1. Na10 Sn12 Sr1 (I-43m), Na-site K (4-fold site), 1/20 substitution: DFT (PBEsol) substitution energy -0.07 eV
2. Hf1 O4 Zn2 (C2/m), Zn-site Ga, 1/10 substitution: r2SCAN+D3(BJ)-ATM substitution energy 1.22 eV
3. S1 Se3 W2 (P3m1), W-site Cr (site 4 of 4), 1/12 substitution: r2SCAN+rVV10 substitution energy 0.63 eV
4. B3 Ir1 (P6_3/mmc), B-site C (6-fold site), 1/54 substitution: r2SCAN+D3(BJ) substitution energy 2.49 eV
5. In3 La1 Y2 (P4/mmm), In-site Ge (14-fold site), 1/12 substitution: DFT (PBEsol) substitution energy -0.03 eV
6. La1 Mg8 Zn4 (C2/m), Mg-site Al (12-fold site), 1/16 substitution: DFT (PBEsol) substitution energy -0.15 eV
7. Ga6 Sr1 (P4/mmm), Ga-site Hg (3-fold site), 1/24 substitution: r2SCAN meta-GGA substitution energy 0.22 eV
8. Ag4 Al1 La5 (P4/mmm), Al-site Tl, 1/4 substitution: r2SCAN+D4 substitution energy -0.22 eV
9. Ca2 Ir1 Ni4 Sb3 (C222), Ni-site Ag (site 3 of 3), 1/12 substitution: r2SCAN+rVV10 substitution energy 0.83 eV
10. Pt2 Ta1 (I4/mmm), Pt-site Co, 1/18 substitution: DFT (PBEsol) substitution energy 1.01 eV
11. Sc3Rh4Ga (R-3m), Cd substituting for Ga, 1 in 4: DFT-LDA (remark: doubtful: it includes the strain energy of another functional's geometry) substitution energy 0.96 eV
12. TiMo3Se4Te4 (P3m1), S substituting for Se (site 2 of 4), 1 in 12: HSE06 hybrid DFT (remark: doubtful: it includes the strain energy of another functional's geometry) substitution energy -0.14 eV
13. Mg1 O4 V2 (I4_1/amd), vanadium-site Co, 1/8 substitution: r2SCAN meta-GGA (remark: doubtful: the reference from which the result counts may be unsound) substitution energy 2.90 eV
14. Hf4AuZn3 (Pmm2), Zr substituting for Hf (next to 2 Au, 6 Hf and 5 Zn), 1 in 16: r2SCAN meta-GGA substitution energy -0.12 eV
15. Ir3 Ni1 Si2 (P-4m2), Si-site Ge, 1/8 substitution: r2SCAN+SOC (remark: doubtful: it includes the strain energy of another functional's geometry) substitution energy 1.36 eV
16. ScZrRh2 (P4/mmm), Hf substituting for Sc, 1 in 8: vdW-DF2 substitution energy 0.44 eV